Calculated properties

## SiO2 (amorphous, surface OH: 4.1 nm⁻²), band of the bend of OH bonded to Si (mixed with the rock of CH3 bonded to N; 2 modes per cell) at the reacting site after the step O-H* + O-Hf(C5H5)(NMe2)2* → (O)2Hf(C5H5)(NMe2)* + HNMe2 (earlier: HfCp(NMe2)3 binds at O-H and loses NMe2 as HNMe2), cell covering 1.5 square nanometres
r2SCAN+rVV10 results
remark: not checked against measurements; one small patch, and a learned potential made the glass; the product may have lower forms
IR intensity per cell from the dynamic dipole normal to the surface: 64 km/mol

## otherwise H-covered Si(001)-2×1, band of the rock of GeH3 bonded to Ge (mixed with the rock of GeH3 bonded to Si; 2 modes per cell) at the reacting site after the step Ge2H6(g) → GeH3* + GeH3* (at neighbouring atoms of two dimers in one row (bare Si and bare Ge)), 2.4 nm² cell
rev-vdW-DF2 results
remark: not checked against measurements; the product may have lower forms
IR intensity per cell from the dynamic dipole normal to the surface: 1.3 km/mol

## β-Si3N4(0001) functionalized with NH2 at 6.0/nm² and NH at 6.0/nm², band of the antisymmetric N-H stretch of weakly hydrogen-bonded NH2 bonded to Si (3 modes per cell) at the reacting site before the step N-H* + HfCp(NMe2)3 → N-Hf(C5H5)(NMe2)2* + HNMe2, cell covering 1.5 square nanometres
PBEsol results
remark: not checked against measurements; rough, from few k-points
in-plane IR intensity per cell (x + y): 110 km/mol